First-principles data

hydroxylated (101) face of α-cristobalite (SiO₂) bearing 4.9 Q³ silanols per nm², etch step (*O)3SiF + HF(g) → (*O)2SiF2 + *OH (HF breaking the Si-O back bond; biaxially strained by -2%), lateral cell size: 1.57 nm² / transition-state theory on HSE06-D3(BJ)//r2SCAN+rVV10 (remark: r2SCAN+rVV10 missed its lab check on barriers; a lower path may exist) / log10 of the reaction rate per free site in s⁻¹ from the gas phase at 1 Torr and 25 °C -16.0 / log10 of the reaction rate per free site in s⁻¹ from the gas phase at 1 Torr and 250 °C -8.1 / log10 of the reaction rate per free site in s⁻¹ from the gas phase at 1 Torr and 600 °C -3.8 / common logarithm of the rate coefficient in s⁻¹ for crossing the barrier from the adsorbed state at 25 °C -15.9 / common logarithm of the rate coefficient in s⁻¹ for crossing the barrier from the adsorbed state at 250 °C -3.8 / common logarithm of the rate coefficient in s⁻¹ for crossing the barrier from the adsorbed state at 600 °C 2.6
Ge at the Σ9 (114)[1-10] symmetric tilt grain boundary in fcc Rh, substituting on the most open Rh site, one solute atom per 1.23 nm² / DFT-r2SCAN (remark: this method missed its lab check) / segregation energy ΔE_seg from a bulk Rh substitutional site (negative if bound) -0.08 eV
substrate-free film of 10 cation layers cut parallel to (0001) from a wurtzite-type ZnO crystal (P63mc), 2×2 surface unit cell (36 Å²) with 2 each of OH⁻ and H⁺ adsorbed on the positive and negative sides, respectively / one-shot HSE06 on r2SCAN+rVV10 orbitals and geometries (remark: not checked against measurements; sensitive to the arrangement of H; the k-mesh can miss a band edge) / ionization energy (IE) of the surface toward which the polarization points 5.31 eV / ionisation potential at the negatively polarised face 5.38 eV / electron affinity E_vac − EC on the side with positive bound polarization charge 3.07 eV / E_vac − E_CBM at the negative polar face 3.13 eV / theoretical band gap (counting any surface states) 2.24 eV
a free-standing (101) film of 6 cation layers cut from tetragonal (P42/nmc) Hf0.5Zr0.5O2, indexed on a 3.6 × 3.6 × 5.2 Å cell, Hf and Zr in alternate planes, with 2 H2O taken up on each face, doped with 2 Gd for Hf and 1 O vacancy per 45 Å² cell, dopants in the middle layers / r2SCAN on r2SCAN+rVV10 geometries (remark: not checked against measurements) / solution energy relative to bixbyite Gd₂O₃ and monoclinic HfO₂ -0.305 eV per Gd
titanium disilicide (space group Fddd), free-standing 1.28 nm diameter [001] nanowire, a < b < c setting, 78 atoms per wire unit cell, composition Ti₂₆Si₅₂ / DFT-r2SCAN (remark: this method missed its lab check on elements' work functions; partly reconstructed from the ideal cut; magnetic here, unlike the bulk, perhaps spuriously) / Φ 3.85 eV
amorphous Ta2O5 with 4.7 OH per nm², C atom (bonded to 3 H and C) of intact adsorbed acetic acid, coverage 0.79 per nm² / PBEsol ΔSCF on r2SCAN+rVV10 geometries (remark: its lab check passed, but had no case like this; one small patch, and a learned potential made the glass; the surface is metastable, as it has a lower form; at best metastable, as a reacted form is lower) / binding energy Eb of the carbon 1s level with respect to the vacuum level of the surface without adsorbates (calibrated to one measured line) 290.40 eV
hydroxylated monoclinic ZrO2(001), with 7.5 bridging OH per nm², gain peak (mostly the O-H stretch of weakly hydrogen-bonded OH bonded to two Zr) in the infrared difference spectrum (after less before, reacting groups only, field normal to the surface, 20 cm-1 line width) of the step O-H* + MoO2Cl2 → O-MoO2Cl* + HCl, 1.1 nm² cell / r2SCAN+rVV10 (remark: such values missed their lab check in r2SCAN+rVV10; the product may have lower forms) / band position (harmonic approximation) 3709 1/cm
single tungsten adatom on Cu(100) whose surface layer is a quarter Pd / DFT-PBEsol (remark: the same calculation in r2SCAN+rVV10 missed its lab check on metal adatoms; functionals disagree on its spin; the added element's arrangement is assumed) / adatom adsorption energy E_ads (gas-phase atom as zero, negative if bound) -4.366 eV
substitution of H₃SiO₄⁻ for H₂O in aqueous [Mo(H₂O)₆]³⁺ to form [Mo(H₃SiO₄)(H₂O)₅]²⁺, ligand, in any protonation state: silicate / PBE0-D3(BJ)/SMD//B3LYP-D4 with no outer waters (remark: the same calculation in ωB97M-V/SMD missed its lab check; the method's mean absolute error on like measurements is 10.0 log units) / log10 of the stability constant at 25 °C 19.8
gaseous NbCl5(NHMe2)⁻, doublet, anion of: pentachloro(dimethylamine)niobium / ωB97X-D3(BJ) / Hirshfeld partial charge on niobium 0.56 e / least positive chlorine partial atomic charge (Hirshfeld) -0.36 e / highest Hirshfeld charge on any Cl atom -0.28 e / Hirshfeld charge on the NHMe₂ ligand 0.04 e / spin population (Hirshfeld) of the niobium atom 0.80 / minimum Cl atomic spin population (Hirshfeld) 0.00
ligand redistribution SiBr₄(g) + In(CH₃)₃(g) → SiBr₃CH₃(g) + In(CH₃)₂Br(g) / ωB97M-V//ωB97X-D3(BJ) (remark: not checked against measurements) / enthalpy of activation at 298 K (singlet pathway, from separated reactants) 90.7 kJ mol⁻¹
dipalladium silicide (space group P-62m), Fe₂P-type crystal, [10-10] tensile test, cell otherwise free to relax / DFT-r2SCAN (remark: past the first instability in r2SCAN) / relative change in volume ΔV/V0 under 35% tensile strain 8.5 % / relative change in volume ΔV/V0 under 37.5% tensile strain 9.7 % / relative change in volume ΔV/V0 under 40% tensile strain 10.8 % / relative change in volume ΔV/V0 under 42.5% tensile strain 12.1 % / relative change in volume ΔV/V0 under 45% tensile strain 13.4 % / relative change in volume ΔV/V0 under 47.5% tensile strain 14.9 %